First-principles data

La2Pd3AuGe4 (P-4m2); r²SCAN; Au 5d electron count per atom (filled states): 9.5; DOS-weighted average of E − EF over occupied Au 5d states: -5.13 eV; Ge 4s electron count per atom (filled states): 1.4; DOS-weighted average of E − EF over occupied Ge 4s states: -8.76 eV; Ge 4p electron count per atom (filled states): 2.8; DOS-weighted average of E − EF over occupied Ge 4p states: -3.12 eV
FeAgSn4 (I4/mcm); r²SCAN; Sn 5p electron count per atom (filled states): 2.6; DOS-weighted average of E − EF over occupied Sn 5p states: -3.47 eV
KCdSnBr5 (C2/c); r2SCAN+rVV10; Sn 5p electron count per atom (filled states): 1.4; Br 4p electron count per atom (filled states): 5.5; occupied Br 4p band center relative to the valence band maximum: -2.46 eV
mullite-type Al2Ga2Bi2O9; r²SCAN; Ga 4p electron count per atom (filled states): 0.7; occupied Ga 4p band center relative to the valence band maximum: -3.69 eV; Al 3p electron count per atom (filled states): 0.7; occupied Al 3p band center relative to the valence band maximum: -3.17 eV; O 2p electron count per atom (filled states): 5.1; occupied O 2p band center relative to the valence band maximum: -2.36 eV
OsNbTe4 (Pmn2_1); r2SCAN+rVV10; Os 5d electron count per atom (filled states): 7.1; DOS-weighted average of E − EF over occupied Os 5d states: -2.74 eV; Nb 4d electron count per atom (filled states): 4.3; DOS-weighted average of E − EF over occupied Nb 4d states: -2.54 eV; Te 5s electron count per atom (filled states): 1.8; DOS-weighted average of E − EF over occupied Te 5s states: -11.41 eV
SnGaKTe3 (Cmcm); r2SCAN+rVV10; K 3p electron count per atom (filled states): 6.0; DOS-weighted average of E − EF over occupied K 3p states: -14.84 eV; Ga 4s electron count per atom (filled states): 1.2; DOS-weighted average of E − EF over occupied Ga 4s states: -7.37 eV; Ga 4p electron count per atom (filled states): 1.9; Sn 5s electron count per atom (filled states): 1.9
MnPbTlCl6 (P1); r2SCAN+U+rVV10; Tl 6s electron count per atom (filled states): 2.0; occupied Tl 6s band center relative to the valence band maximum: -2.74 eV; Tl 6p electron count per atom (filled states): 0.8; Pb 6s electron count per atom (filled states): 2.0; occupied Pb 6s band center relative to the valence band maximum: -6.32 eV; Pb 6p electron count per atom (filled states): 1.2
H6O2ZrF6 (C2/c); r2SCAN+rVV10; F 2p electron count per atom (filled states): 5.6; occupied F 2p band center relative to the valence band maximum: -1.43 eV